crystal	system	theory	remark	IR intensity gained per cell (single-line equivalent at equal height) [km/mol]
α-cristobalite SiO2(101) surface with 4.9 single silanol groups per nm²	gain peak (mostly the O-H stretch of hydrogen-bonded OH bonded to Si) in the infrared difference spectrum (after less before, reacting groups only, field normal to the surface, 20 cm-1 line width) of the step O-HfCl3* + Me2NNH2 → O-HfCl2(NHNMe2)* + HCl (earlier: HfCl4 binds at O-H and loses Cl as HCl), 1.6 nm² cell	r2SCAN+rVV10	not checked against measurements; the product may have lower forms	140
Si(100)-(2×1) with the dangling bond of each dimer atom saturated by H	gain peak (mostly the rock of CH3 bonded to N; the higher in wavenumber of 2 such) in the infrared difference spectrum (after less before, reacting groups only, field normal to the surface, 20 cm-1 line width) of the step Si-H* + HfCp(NMe2)3 → Si-Hf(C5H5)(NMe2)2* + HNMe2, 1.2 nm² cell	r2SCAN+rVV10	not checked against measurements; the product may have lower forms	4.3